RuCp2 adsorbed on amorphous SiO2 with 4.1 F per nm², molecular adsorbate, areal density 0.69 nm⁻² | r2SCAN+rVV10 (remark: one small patch, and a learned potential made the glass; the surface is metastable, as it has a lower form) | closest-contact distance between adsorbate H and surface Si atoms not bonded to each other: 2.97 Å
gas-phase dissociation MoMe2 → MoMe + CH3 | r2SCAN-D4//ωB97X-D3(BJ) (remark: not checked against measurements) | energy required to break the bond at T = 0 K: 2.20 eV
amorphous Si₄₀C₄₄H₆₀ (SiC:H, [H] = 42 at.%), reaction Si-Si + H2 → Si-H + H-Si of one molecule with one Si-Si bond, minimum from a search over such bonds | rev-vdW-DF2 on r2SCAN+rVV10 geometries (remark: the same calculation in r2SCAN+rVV10 missed its lab check on reaction energies; the glass is a bond-switching model) | ΔE_rxn (vs. free molecule + empty glass, negative = favourable): -0.63 eV
monoclinic ZrO2 (space group P21/c), interstitial H next to interstitial H, in its lowest form at each charge | HSE06 (remark: the pair may not be bound; not checked against measurements) | defect level E(+2/0) − E_v, hydrostatic strain with ΔV/V₀ = -1.5%: 3.559 eV | defect level E(+2/0) − E_v, hydrostatic strain with ΔV/V₀ = +1.5%: 3.540 eV | CTL (+2/0) referenced to the valence band edge, -2% in-plane biaxial strain on (001): 3.586 eV | (+2/0) charge transition level above the VBM at -1% strain under uniaxial stress along [100]: 3.559 eV | (+2/0) charge transition level above the VBM at +1% strain under uniaxial stress along [100]: 3.514 eV
Co (space group Fm-3m), free-standing 0.61 nm diameter [110] nanowire, 7 atoms per repeat | PBEsol | fractional coordination loss 1 − ⟨Z⟩/Z_bulk of the ideal cut (neighbors within 2.94 Å): 36 % | fraction of undercoordinated atoms in the ideal bulk-cut structure: 86 %
L12 Pd₃Sn, crystal structure from r2SCAN | LAK | ballistic-limit conductance per cross-sectional area, current crossing the (001) plane: 0.209 ×10¹⁵ S/m² | ballistic-limit conductance per cross-sectional area, current crossing the (110) plane: 0.208 ×10¹⁵ S/m² | ballistic-limit conductance per cross-sectional area, current crossing the (111) plane: 0.199 ×10¹⁵ S/m²
the aqueous conversion of [Zn(NH3)(H2O)5]²⁺ (octahedral, singlet) to [Zn(NH3)(H2O)3]²⁺ (tetrahedral, singlet), balanced by liquid water | r2SCAN-D4/SMD//B3LYP-D4 with no outer waters (remark: not checked against measurements) | ΔG⦵ at 25 °C: 26.3 kJ mol⁻¹
He–Bi pair (neutral atoms, isolated), lowest state found, impact parameter b = 0, vs. E_cm | scalar-relativistic r2SCAN (remark: not checked against measurements; lacks spin-orbit coupling, which matters here) | classical turning point at 1 eV: 2.157 Å | classical turning point at 3 eV: 1.683 Å | classical turning point at 10 eV: 1.274 Å | classical turning point at 30 eV: 0.998 Å | classical turning point at 100 eV: 0.721 Å